Computed values

W2TaMo [Ama2] by PET-OMat-S (machine-learned potential) => transverse speed of sound in a polycrystal 2.549 km/s, elastic Debye temperature 331.3 K
Ta2O5 [Pmmn], (010) surface, 6.5 Å film by SevenNet-l3i5 (machine-learned potential) => surface energy 0.71 J/m²
Cu, (110) film, about 10 Å thick, with Ni for the outermost Cu by PBEsol (remark: doubtful) => density of states within about 0.2 eV of the Fermi level 0.940 states/eV per atom, largest spin moment on one atom 0.000 μB, spin polarisation near the Fermi level -49.13 %
NbSiC2 [P3m1] by PBE => density of states within about 0.2 eV of the Fermi level 0.250 states/eV per atom, shear modulus (Hill average) 74.61 GPa, Young's modulus (Hill average) 198.4 GPa, elastic constant C11 338.6 GPa, elastic constant C12 100.6 GPa, elastic constant C13 125.0 GPa
BiSbTe3, isolated sheet by PBEsol => mean in-plane Young's modulus of the sheet 55.02 N/m
Ti6BGa2 [P-62m] by PBE => density of states within about 0.4 eV of the Fermi level 1.075 states/eV per atom
WC-type NbN [P-6m2], (11-20) surface, 14.8 Å film by PW91 => density of states within about 0.2 eV of the Fermi level 0.357 states/eV per atom
TiSn3S8 [R-3m], neutral H_i, 24-site supercell by PBE => largest shift of a host atom 0.261 Å
FeCo4 [I4/mmm] by PBE => energy of formation 0.02 eV per atom
Ga2Al4As3Sb3 [Cm] by PBEsol => computed widest gap near the Fermi level 0.332 eV, computed gap between filled and empty levels 0.332 eV
LiAgBa2F6 [Fm-3m] by SevenNet-l3i5 (machine-learned potential) (remark: doubtful: the cell and its end members may not have kept one structure) => energy of mixing from LiBaF3 and AgBaF3 in the Pm-3m structure -33.81 meV/atom
Ta2AsP [Imm2], (100) surface, 6.7 Å film by PBEsol => surface energy 2.67 J/m²
GeSi2N4 [Cc], neutral N interstitial, 28-atom cell by PBE+D3(BJ) => net spin moment of the cell 1 μB, largest spin moment on one atom 0.457 μB
MgZnO2 [R-3m], (11-20) slab, 4.6 Å thick film by PBE => mean distance to the nearest neighbour 2.028 Å, distance between the film's outermost nuclei 2.955 Å, shortest distance between two atoms 2.006 Å
Sr2ZrTiO6 [I4/m], (100) slab, 8.5 Å thick film by PBE => surface energy 0.98 J/m²
GeBi2Sb2Se7 [P3m1], Ti_Sb (site 2 of 2), substitution level 1/6 by r²SCAN+rVV10 => computed widest gap near the Fermi level 0.280 eV, computed gap between filled and empty levels 0.098 eV